Calculated properties

Formula, Space group, System, Functional, Result
VHf2TaSi4, Pmmm, at 3 GPa, r2SCAN, mean atomic volume 15 Å³/atom
KCo2F5, Imma, -, r2SCAN, maximum local spin moment 2.750 μB